Simulation summary

1. HfN3TiZr [P3m1], +2.4% biaxial strain parallel to (0001), zero out-of-plane strain: PBEsol density of states within about 0.2 eV of the Fermi energy 0.363 states/eV per atom, energy difference ΔE with respect to the unstrained lattice 23.01 meV/atom, half-trace of the in-plane stress tensor (compression negative) 13.67 GPa
2. AlN3ScY [Amm2]: r2SCAN enthalpy of formation -1.61 eV atom⁻¹
3. AsB3P2 [I-4m2], uniaxial strain ∥ [100]: +1%, transverse dimensions constant: r²SCAN+D3(BJ) conduction-band effective mass 0.32 m_0
4. YAlN2 [P3m1]: PBE harmonic average of the effective mass of holes over crystal directions 1.835 m_0
5. O5SnW [I4mm], under 9 GPa: r2SCAN theoretical energy gap 2.44 eV
6. Ta3C2 [R3m]: PBE density of states within about 0.2 eV of the Fermi energy 0.434 states/eV per atom, Hill shear modulus 134.6 GPa, isotropic Young's modulus in the Voigt–Reuss–Hill (VRH) scheme 346.2 GPa, elastic stiffness coefficient c11 472.6 GPa, elastic stiffness coefficient c12 149.1 GPa, elastic stiffness coefficient c13 179.1 GPa
7. cristobalite-type BPO4 [I-4], -0.5% uniaxial strain along [100]: r2SCAN theoretical minimum direct band gap 8.494 eV
8. B3Ga2N4P [Imm2], lattice fixed to that of Al2B3N4P: PBE conduction-band effective mass 0.44 m_0
9. wurtzite aluminum antimonide, -1% equibiaxial strain in (11-20): PBEsol energy difference ΔE with respect to the unstrained lattice 2.028 meV/atom, half-trace of the in-plane stress tensor (compression negative) -1.083 GPa
10. AgF3Li2 [I4/mmm]: PET-MAD-S 1.6 (machine-learned potential) (remark: without LO-TO splitting) top zone-centre optical mode 473 cm⁻¹
11. PdRuSi4 [R-3m], -0.5% equibiaxial strain in (0001): PBE density of states within about 0.4 eV of the Fermi energy 0.343 states/eV per atom, energy difference ΔE with respect to the unstrained lattice 0.480 meV/atom, half-trace of the in-plane stress tensor (compression negative) -0.909 GPa
12. scandium(III) telluride, ultrathin sheet, uniaxial strain ε_xx = -1%, x ∥ shortest lattice vector: HSE06 theoretical minimum direct band gap 1.917 eV